Simulation summary

crystal  space group  case  functional  remark  result
zincite (ZnO)  -  Ru substituting for Zn (Ru_{Zn}), charge 0, spin 2, about Cs symmetry, nucleus: O with 4 Zn at 1.98 to 1.99 Å, 3.11 Å from the atom with the most spin  hybrid DFT (HSE06)  -  isotropic hyperfine parameter a for ¹⁷O -4.49 MHz; ¹⁷O anisotropic HFCC A_aniso (A∥ = A_iso + 2A_aniso) -0.82 MHz; eQV_zz/h at the ¹⁷O nucleus -0.21 MHz; quadrupolar asymmetry parameter ηQ 0.79; atomic spin population (Voronoi partitioning) 0.021 electrons; s contribution to the site's PAW-sphere spin magnetisation 0.002 electrons
TaS3  C2/m  r2SCAN structure, axes b < c < a  hybrid DFT (HSE06)  without dispersion, so weakly bound layers or chains may lie too far apart  ⟨vF⟩ 6.74 ×10⁵ m/s
4H-SiC  -  complex formed by a Si vacancy and vanadium substituting for Si, in its lowest form at each charge  hybrid DFT (HSE06)  the spin is unsure; not checked against measurements  (3-/2-) CTL above the VBM 2.67 eV; pressure coefficient of the (-2/-3) charge transition level with respect to the valence band edge 16 meV/GPa; pressure coefficient of the depth of the (-2/-3) charge transition level below the conduction band edge -14 meV/GPa
gaseous AlBr3(thf)  -  name: tribromo(tetrahydrofuran)aluminium  binary-encounter-Bethe (BEB) theory on Hartree-Fock orbitals with an ωB97M-V threshold  this method missed its lab check  maximum total electron-impact ionization cross section 24.7 Å²
Ruddlesden-Popper phase Ca4Ti3O10  -  (001) film at +2% biaxial strain, space group Pc, the ideal Ruddlesden-Popper cell's axes a ≤ b, single domain at 0 K and fixed strain  r2SCAN+rVV10 with PBEsol's Born charges and ε∞  this method missed its lab check; the Ruddlesden-Popper cell can't hold tilts that may lower it; the cell is polar, so this may be a frozen ferroelectric's response  smallest principal component of the static permittivity tensor 28.5; intermediate principal static dielectric constant 80.1; maximum static dielectric eigenvalue ε_max 82.4
Co substituting for Ni at the Σ7 (321)[-111] symmetric tilt grain boundary in CsCl-type NiAl  -  1.09 solute atoms per nm²  PBEsol + Landauer transport  the same calculation in r2SCAN missed its lab check on pure metals' clean boundaries; what a magnetic solute adds depends strongly on the functional; the functionals differ on the solute's moment; may not be converged; its magnetic state is unsure  RA_doped − RA_clean 0.064 fΩ m²; resistance-area product 0.773 fΩ m²; electron reflection coefficient R (mean) 44.8 %; ballistic Landauer conductance per unit area 0.5790 ×10¹⁵ S/m²
cubic diamond (C)  -  substitutional Nb (Nb_{C}), charge 0, spin 1/2, about D2d symmetry, nucleus: C with 4 C at 1.54 to 1.56 Å, 2.95 Å from the atom with the most spin, mean of 8 alike  hybrid DFT (HSE06)  -  smallest-magnitude principal component of the carbon-13 HFC tensor 1.52 MHz; principal ¹³C hyperfine coupling constant of intermediate magnitude 1.71 MHz; A(¹³C) principal value (largest in magnitude) 3.69 MHz; core spin-polarisation contribution to the ¹³C Fermi contact term 0.17 MHz
surface-fluorinated (-111)-oriented monoclinic HfO2 (fluorine areal density 18.3 nm⁻²)  -  S atom (bonded to H and C, and to Hf of the surface) of intact adsorbed BuSH, coverage 0.76 per nm²  PBEsol ΔSCF on r2SCAN+rVV10 geometries  its lab check passed, but had no case like this; the surface is metastable, as it has a lower form; a bond of the surface opens  S 2p3/2 core ionization energy (relative to the vacuum level of the surface with no adsorbate, calibrated using one experimental peak) 169.69 eV
near-interfacial oxygen vacancy in the Al2O3/In0.5Ga0.5As(110) system  -  4.2 Å into the amorphous Al2O3 from interface 2, the lower (110) face of In0.5Ga0.5As against Al2O3, at a site bonded to 3 Al  TASK  one site in one model; shallow levels aren't counted; includes a wider rearrangement of the stack; a lower structure may be missing  lowest-energy charge state with the Fermi level at the In0.5Ga0.5As valence band edge 2 e; stable charge state for the Fermi level at the In0.5Ga0.5As conduction band minimum 0.00 e
reaction Ir(MeCp)(cod)* → Ir(cod)* + (MeCp)* on Ir(111) precovered with 5.6 NH per nm²  -  1.61 nm² cell, cod: 1,5-cyclooctadiene  rev-vdW-DF2  the layer has a lower arrangement that the search missed; the search may have missed a lower arrangement of the layer; DFT didn't follow the whole path  Ir-C bond length in the transition state (breaking bond) 2.19 Å; magnitude of the TS imaginary frequency with the slab atoms held fixed 51 cm^-1; net charge on the adsorbate at the saddle point (Bader partitioning) 0.01 e; zero-point energy correction to the forward activation energy -0.05 eV
S migration at Pd(111) (toward the bulk)  -  1.7 S atoms/nm², from its most stable site on the surface to that up to 2.15 Å deep  r2SCAN+rVV10 + harmonic transition-state theory on rescaled rev-vdW-DF2 geometries and vibrations  not checked against measurements  log₁₀(k/s⁻¹) at 200 °C -5.5; log₁₀(k/s⁻¹) at 300 °C -2.3; log₁₀(k/s⁻¹) at 400 °C -0.1
amorphous indium gallium zinc oxide with an atomic ratio of In:Ga:Zn = 3:2:1  -  O atom (bonded to 2 In, 1 Ga and 1 Zn at 1.87 to 2.20 Å), defect-free, quenched sample 8  HSE06 on r2SCAN geometries  such values missed their lab check; a learned potential made the glass  C_Q (e²qQ/h) of ¹⁷O -2.94 MHz
gas-phase dissociative electron attachment e⁻ + SbMe2(NEt2) → SbMe(NEt2) + CH3⁻  -  -  ωB97M-V//ωB97X-D3(BJ)  not checked against measurements  minimum energy thermochemically required for the reaction at 0 K 2.39 eV
Nb impurity at the Σ5 (210)[001] symmetric tilt grain boundary in face-centered cubic Cu  -  one solute atom per 0.86 nm²  DFT (PBEsol)  the same calculation in r2SCAN missed its lab check  impurity segregation energy from substitutional solution in bulk copper, energetically most favourable site (negative if bound) -0.65 eV
beta-Si3N4  #176  complex formed by an interstitial O atom and an interstitial O atom (O_{i}–O_{i}), net spin 0 μB at charge 0 and 1 μB at charge -1, in a metastable form at charge -1  DD-r2SCAN  a lower electronic state was found; such values missed their lab check  FWHM at 0 K of the luminescence from electron capture by a centre of charge 0 0.58 eV; 0 K emission peak width (FWHM) for capture of a VBM hole by the -1 charge state 0.59 eV
gallium zinc oxide (amorphous, 2 Ga per 1 Zn)  -  Ga atom (bonded to 6 O; to 4 O without the defect; 2.66 Å from the defect) at interstitial H (charge -1; as a hydroxyl; nearest metals Ga at 2.5 Å, Ga at 2.7 Å, Ga at 3.1 Å, Ga at 3.3 Å and Ga at 3.3 Å)  HSE06 on r2SCAN geometries  such values missed their lab check; a learned potential made the glass; metals trap two of the electrons; includes a lasting rearrangement of the glass  ⁷¹Ga quadrupole coupling C_Q (eQV_zz/h) -21.9 MHz
α-quartz SiO2(10-10) with 7.6 vicinal silanols per nm², after replacing 5.3 OH per nm² by Cl  -  1.31 nm² cell  r2SCAN+rVV10  from a provisional projection  ICOHP(Cl-Si), mean for added Cl bonded to 1 Si -8.14 eV; mean ICOBI per Cl–Si bond, added Cl with 1 Si neighbors 0.90
α-quartz GeO2  #152  Mg substituting for Ge (Mg_{Ge}), charge +2, spin 2, about C1 symmetry, nucleus: Ge with 4 O at 1.72 to 1.82 Å, 3.42 Å from the atom with the most spin  PBEsol on HSE06 geometries  a lower, rearranged state exists; the ground state is unsure; another electronic state than HSE06's  germanium-73 quadrupole coupling constant (QCC) -31.3 MHz; atomic spin population (Voronoi partitioning) -0.010 electrons
subsurface interstitial N under the stepped Ru(10-15) surface  -  1.0 N atoms/nm², most stable site 2.15 to 4.3 Å deep  rev-vdW-DF2  -  height h of N above the top atoms of the bare surface -5.09 Å; distance between N and the closest Ru atom 2.00 Å; Bader charge on N -1.03 e
vacancy on the Si site near the interface of the HfO2/SiO2 layers on Si(110)  -  6.5 Å into the Si from interface 1, the upper (110) face of Si against SiO2, at a site bonded to 4 Si  hybrid DFT (HSE06)  one site in one model  total spin magnetisation in charge state +2 0.00 μ_B; shortest Si-Si distance across the vacancy in charge state +2 2.78 Å
O-vacancy defect in an a-Ga-Sn-O film composition of Ga:Sn = 1:1 (atomic)  -  mean over sites, Fermi level at the conduction band minimum, against ½O2  HSE06 (relaxed in HSE06)  a learned potential made the glass; not checked against measurements  formation energy at charge +2 3.16 eV
rhombohedral Bi2Se3  R-3m  interstitial Cu, with the pure elements as reservoirs  hybrid DFT (HSE06)  a lower state may be missing; not checked against measurements  formation energy (EF = Eg/2) -0.12 eV; most stable charge state with the Fermi level at midgap 1 e; E_f(q = +1, EF = E_VBM) -0.54 eV
MgO  Fm-3m  Ga on Mg's site next to a vacancy of Mg, charge 0, spin 1/2, about Cs symmetry, nucleus: Ga with 6 O at 1.95 to 2.13 Å, part of the defect, 4.6 Å from the atom with the most spin  r2SCAN on HSE06 geometries  HSE06, which gave the structure, may spread the hole too far  ⁶⁹Ga quadrupole coupling constant -8.39 MHz; atomic spin population (Voronoi partitioning) 0.000 electrons
beta-Ga2O3  C2/m  Fe on Ga's site next to Sn on Ga's site, charge +1, spin 5/2, on the Ga site with 6 O at a mean 2.00 Å and the Ga site with 6 O at a mean 2.00 Å, about C1 symmetry, nucleus: Ga with 4 O at 1.83 to 1.86 Å, 3.26 Å from the atom with the most spin  hybrid DFT (HSE06)  the isotropic part lacks core polarization  ⁶⁹Ga principal hyperfine coupling constant (smallest in magnitude) 3.76 MHz; intermediate-magnitude principal value of the ⁶⁹Ga hyperfine tensor 4.39 MHz; ⁶⁹Ga principal hyperfine coupling constant (largest in magnitude) 6.45 MHz
zinc-blende ZnS  F-43m  interstitial Mn, in the lowest form on its migration path  DFT (r2SCAN)  not checked against measurements  relaxation volume at charge +2, Fermi level at the top of the valence band 24.7 Å3; trace of the relaxation volume tensor for q = +2, EF at the CBM 43.4 Å3
MgF2  P42/mnm  rutile-type structure, in tension along [001], other stresses relaxed  DFT (r2SCAN)  past the first instability in r2SCAN  transverse strain ε_[100] under an applied tensile strain of 35% -6.1 %; transverse strain ε_[100] under an applied tensile strain of 37.5% -6.3 %; transverse strain ε_[100] under an applied tensile strain of 40% -6.5 %
Si36O75H6 model of amorphous SiO2 with a 1:6 OH-to-Si ratio  -  reaction Si-OH + HBr → Si-Br + H2O of one molecule with one Si-OH bond, at one 1.62 Å bond picked for a low transition state, with the attacked Si bonded to 4 O, and the leaving O to 1 H and 1 Si at an angle of 124° to the bond  r2SCAN+rVV10  this method missed its lab check on reaction energies; the glass is a bond-switching model  energy of reaction (referenced to the free gas and pristine glass, with the byproduct desorbed to the gas phase, negative when favorable) 0.18 eV
NiGe  #62  (001) cleavage, MnP-type structure, axes b < a < c, cut between atomic planes 1.00 Å apart, with Ge outermost on both sides, reconstructed in a cell of 5.31 × 6.91 Å  DFT (r2SCAN)  not checked against measurements  Griffith work of fracture after relaxation (both fracture surfaces together, lowest-energy structure identified by r2SCAN) 2.95 J m⁻²
hydroxylated bixbyite Y2O3(111), with 3.1 bridging OH per nm²  -  reaction O-H* + InMe3 → O-InMe2* + CH4 (first ligand exchange), 1.94 nm² cell  ωB97M-V//r2SCAN+rVV10  r2SCAN+rVV10 missed its lab check on barriers  Ea (relative to the adsorbed state) 1.52 eV; apparent barrier referenced to separated reactants -0.45 eV; activation energy of the reverse reaction starting from the adsorbed products 1.38 eV
charge-compensated Eu-doped tetragonal ZrO2 (P42/nmc) with Eu on 6.25% of cation sites and vacancies on 1.56% of O sites  -  stress-free, one quasi-random Zr30Eu2O63 cell  HSE06 on r2SCAN+rVV10 geometries  not checked against measurements; 4f levels left out  ΔE_HOMO relative to the polar Pca2_1 phase, aligned at the anions -0.14 eV; anion-aligned conduction band edge, with the polar Pca21 phase's conduction band edge as zero 0.43 eV
a Si dangling bond (backed by three C) with added SH near the interface of SiO2 on the polar faces of 4H-SiC (model 3)  -  0.7 Å into the 4H-SiC from interface 1, the Si face, (0001), of 4H-SiC against SiO2  hybrid DFT (HSE06)  one site in one model; shallow levels aren't counted; a lower structure may be missing; its depth differs with its charge  energetically favoured defect charge q throughout the energy gap of 4H-SiC 0.00 e
gallium zinc oxide (amorphous, 1 Ga per 5 Zn)  -  Ga atom (bonded to 4 O; 1.84 Å from the defect) at an O vacancy (charge +2; the missing O was bonded to 1 Ga and 2 Zn; nearest metals Ga at 1.8 Å, Zn at 2.1 Å, Zn at 2.5 Å, Zn at 3.2 Å and Zn at 3.6 Å)  DFT (r2SCAN)  not checked against measurements; a learned potential made the glass; without the cell's charged background, about 0.2 eV higher per unit of positive charge; with the core hole its sign may differ  initial-state Ga 1s core-level binding energy shift relative to the Ga average in the defect-free film 0.24 eV; initial-state Ga 1s core-level shift (CLS) from the same atom's binding energy in the pristine structure 0.40 eV